Calculated properties

Calculations on the (112̄0) surface of Ta₇Mo (space group R3̄m) (11.5 Å thick layer) with HSE06 yield an electronic DOS in a window of about ±0.2 eV centered on the Fermi energy of 0.852 states/eV per atom.
With PBEsol, we obtain for the (001) surface of D011 NiAl₃ (12.0 Å thick layer) an electronic DOS in a window of about ±0.2 eV centered on the Fermi energy of 0.343 states/eV per atom.
Calculations on MgPt2Al (space group P4/mmm) with HSE12s+SOC yield an electronic DOS in a window of about ±0.2 eV centered on the Fermi energy of 0.228 states/eV per atom and an average electron speed at the Fermi level of 8.339 10⁵ m/s.
Calculations on the (100) surface of BaMgPtGe₂ (space group I4̄m2) (4.4 Å thick layer) with r²SCAN+SOC (remark: doubtful) yield an electronic DOS in a window of about ±0.2 eV centered on the Fermi energy of 0.486 states/eV per atom.
Calculations on HfAgGe2 (space group P4/nmm) with rMGGAC yield an electronic DOS in a window of about ±0.2 eV centered on the Fermi energy of 0.375 states/eV per atom.
Calculations on the (001) surface of Pd₂In (space group Pnma) (8.2 Å thick layer) with r2SCAN yield an electronic DOS in a window of about ±0.2 eV centered on the Fermi energy of 0.364 states/eV per atom.
With PBEsol, we obtain for a (100) film of Mg4CuZn (about 13 Å thick, with Cd for the outermost Mg) an electronic DOS in a window of about ±0.2 eV centered on the Fermi energy of 0.373 states/eV per atom.
Calculations on the (100) surface of AuSnSb₂ (space group Cmmm) (11.8 Å thick layer) with r2SCAN yield an electronic DOS in a window of about ±0.2 eV centered on the Fermi energy of 0.518 states/eV per atom.
Calculations on the (100) surface of MgY₂Ga₂ (space group P4/mbm) (3.7 Å thick layer) with r2SCAN yield an electronic DOS in a window of about ±0.2 eV centered on the Fermi energy of 1.052 states/eV per atom.
With LDA, we obtain for the (110) surface of ScTiIrNi (space group F-43m) (6.6 Å film) an electronic DOS in a window of about ±0.2 eV centered on the Fermi energy of 0.887 states/eV per atom.
Calculations on the (001) surface of Gd₂CoAl₄Ge₂ (space group I4/mmm) (9.7 Å thick layer) with vdW-DF2 yield an electronic DOS in a window of about ±0.2 eV centered on the Fermi energy of 0.793 states/eV per atom and a maximum local spin moment of 6.674 μ_B.
With r2SCAN, we obtain for TiSi (space group Cmmm) an electronic DOS in a window of about ±0.2 eV centered on the Fermi energy of 0.519 states/eV per atom and an average electron speed at the Fermi level of 4.670 10⁵ m/s.
Calculations on the (110) surface of Sc₂HfIn₃ (space group P4/mmm) (8.9 Å thick layer) with HSE06 yield an electronic DOS in a window of about ±0.2 eV centered on the Fermi energy of 0.611 states/eV per atom.
Calculations on the (110) surface of LaYAgAl (space group P4mm) (7.6 Å thick layer) with rev-vdW-DF2 yield an electronic DOS in a window of about ±0.2 eV centered on the Fermi energy of 1.056 states/eV per atom.
With HSE06, we obtain for the (100) surface of YPt₂Cu (space group I4/mmm) (6.1 Å thick layer) (remark: doubtful) an electronic DOS in a window of about ±0.2 eV centered on the Fermi energy of 0.347 states/eV per atom.
With HSE06, we obtain for LaAlSi2 (space group P-3m1) an electronic DOS in a window of about ±0.2 eV centered on the Fermi energy of 0.246 states/eV per atom.
Calculations on the (110) surface of Ca₂BiAs (space group P4/mmm) (5.0 Å thick layer) with r²SCAN+SOC (remark: doubtful) yield an electronic DOS in a window of about ±0.2 eV centered on the Fermi energy of 0.309 states/eV per atom.
Calculations on the (010) surface of ScHfAu4 (space group C2/m) (5.3 Å film) with optB88-vdW yield an electronic DOS in a window of about ±0.2 eV centered on the Fermi energy of 0.770 states/eV per atom.
Calculations on the (0001) surface of Cu₂Sn₃ (space group R3̄c) (7.9 Å thick layer) with LDA (remark: doubtful) yield an electronic DOS in a window of about ±0.2 eV centered on the Fermi energy of 0.631 states/eV per atom.
Calculations on the (100) surface of PtZn₃ (space group I4/mmm) (9.5 Å thick layer) with optPBE-vdW (remark: doubtful) yield an electronic DOS in a window of about ±0.2 eV centered on the Fermi energy of 0.251 states/eV per atom.
With HSE12s, we obtain for the (010) surface of Sc₆SbSe₅ (space group C2/m) (17.4 Å thick layer) an electronic DOS in a window of about ±0.2 eV centered on the Fermi energy of 0.407 states/eV per atom.
With PBEsol, we obtain for FeF2 (space group C2/m) (remark: not the ground state) an electronic DOS in a window of about ±0.2 eV centered on the Fermi energy of 0.515 states/eV per atom, a spin polarisation of the electronic states near the Fermi level of -100 % and a maximum local spin moment of 3.530 μ_B. As measured, FeF2 (P42/mnm) has an ordered moment of 4 μB (for Fe, 23 K).
Calculations on a film with its surfaces parallel to the (101̄0) planes of Y₆GaAs₂ (≈14-Å-thick layer with the outermost Y substituted by Sc, indices in the ordered crystal's lattice basis) with PBEsol yield an electronic DOS in a window of about ±0.2 eV centered on the Fermi energy of 1.288 states/eV per atom.
Calculations on a film with its surfaces parallel to the (110) planes of YZr₂Ga (thickness t ≈ 8 Å (ordered-cell indices)) with rev-vdW-DF2 yield an electronic DOS in a window of about ±0.2 eV centered on the Fermi energy of 1.149 states/eV per atom.
Calculations on the (110) surface of Ca4ZnAl (space group P4/mmm) (13.0 Å film) with WC (remark: doubtful) yield an electronic DOS in a window of about ±0.2 eV centered on the Fermi energy of 0.834 states/eV per atom.
With r2SCAN, we obtain for the (010) surface of Sc2PtPdGa4 (space group Amm2) (8.4 Å film) an electronic DOS in a window of about ±0.2 eV centered on the Fermi energy of 0.462 states/eV per atom.
With GAM, we obtain for the (010) surface of Fe₂C (space group Pbcm) (7.3 Å thick layer) an electronic DOS in a window of about ±0.2 eV centered on the Fermi energy of 0.677 states/eV per atom, a spin polarisation of the electronic states near the Fermi level of -29.00 % and a maximum local spin moment of 3.054 μ_B.
Calculations on the (112̄0) surface of Ti₄AuC₂As (space group P6̄m2) (4.6 Å thick layer) with PBEsol yield an electronic DOS in a window of about ±0.2 eV centered on the Fermi energy of 0.625 states/eV per atom.
With LDA, we obtain for the (110) surface of RhCoZnAl (space group F-43m) (10.3 Å film) an electronic DOS in a window of about ±0.2 eV centered on the Fermi energy of 0.806 states/eV per atom.
Calculations on YPd₂Si (space group P6₃/mmc) with BLYP yield an electronic DOS in a window of about ±0.2 eV centered on the Fermi energy of 0.499 states/eV per atom.
With HSE06, we obtain for Au3Ag3Al2 (space group P-62m) an electronic DOS in a window of about ±0.2 eV centered on the Fermi energy of 0.188 states/eV per atom.
Calculations on the (010) surface of PtNi2Cu3 (space group Cm) (3.9 Å film) with PBEsol yield an electronic DOS in a window of about ±0.2 eV centered on the Fermi energy of 0.975 states/eV per atom and a maximum local spin moment of 0.740 μ_B.